DFT results

r2SCAN meta-GGA run on tetragonal AlAu6Co [P4/mmm] (remark: not the ground state; doubtful) finished: formation energy from the elements = -0.03 eV atom⁻¹
HSE06 hybrid DFT run on tetragonal ZnAuAgSiS4 [I-4] finished: formation energy from the elements = -0.48 eV atom⁻¹
WC run on cubic SnNiYLi [F-43m] finished: formation energy from the elements = -0.63 eV atom⁻¹
PET-OMat-S (machine-learned potential) run on CoNiZrSi2 [F222] finished: formation energy from the elements = -0.79 eV atom⁻¹
DFT-LDA run on tetragonal InIr2Ti2 [P4/mbm] (remark: doubtful: it includes the strain energy of another functional's geometry) finished: formation energy from the elements = -0.67 eV atom⁻¹
r2SCAN meta-GGA run on rhombohedral MgGe3S2Se2 [R-3m] finished: formation energy from the elements = -0.49 eV atom⁻¹
DFT-LDA run on tetragonal NiAu5Sb [P4/mmm] finished: formation energy from the elements = 0.08 eV atom⁻¹
r2SCAN meta-GGA run on tetragonal Al2RhIr2MnZr2 [P-4m2] finished: formation energy from the elements = -0.85 eV atom⁻¹
r2SCAN meta-GGA run on monoclinic MoZr2Si2 [C2/m] finished: formation energy from the elements = -0.75 eV atom⁻¹
r2SCAN+D3(BJ) run on triclinic C10H12Sb2O4 [P-1] finished: formation energy from the elements = -0.20 eV atom⁻¹
DFT-LDA run on Sn4BiAs2 [P1] (remark: doubtful: it includes the strain energy of another functional's geometry) finished: formation energy from the elements = 0.03 eV atom⁻¹
DFT-LDA run on orthorhombic GaHg3Sr4 [Pmm2] finished: formation energy from the elements = -0.54 eV atom⁻¹
DFT (PBEsol) run on orthorhombic Al3InP3Sb [Pmm2] finished: formation energy from the elements = -0.33 eV atom⁻¹
DFT-LDA run on tetragonal SnV2 [I4/mmm] (remark: doubtful: it includes the strain energy of another functional's geometry) finished: formation energy from the elements = -0.11 eV atom⁻¹
DFT (PBEsol) run on cubic TlCaO3 [Pm-3m] finished: formation energy from the elements = -1.16 eV atom⁻¹
MS2 run on rhombohedral WZr4N5 [R-3m] (remark: doubtful: it includes the strain energy of another functional's geometry) finished: formation energy from the elements = -1.46 eV atom⁻¹
DFT (PBEsol) run on monoclinic AlGa4In3Sb8 [Pm] finished: formation energy from the elements = -0.07 eV atom⁻¹
DFT (PBEsol) run on SbNbO4 [Cmc21] finished: formation energy from the elements = -2.12 eV atom⁻¹
HSE06 hybrid DFT run on monoclinic YSrF5 [C2/c] finished: formation energy from the elements = -4.25 eV atom⁻¹
HSE06 hybrid DFT run on tetragonal InCo2FeN [P4/mmm] (remark: doubtful) finished: formation energy from the elements = 0.06 eV atom⁻¹
DFT (PBEsol) run on trigonal AlInB2P4 [P3m1] finished: formation energy from the elements = -0.03 eV atom⁻¹
PBEsol+D3(BJ) run on monoclinic BiSbSe3 [P21/m] (remark: doubtful: it includes the strain energy of another functional's geometry) finished: formation energy from the elements = -0.21 eV atom⁻¹
DFT (PBEsol) run on Mn2Ag5Ga [P2/m] finished: formation energy from the elements = 0.17 eV atom⁻¹
r2SCAN meta-GGA run on orthorhombic Ga4As3Bi [Amm2], atomic ordering with Imm2 symmetry finished: formation energy from the elements = -0.29 eV atom⁻¹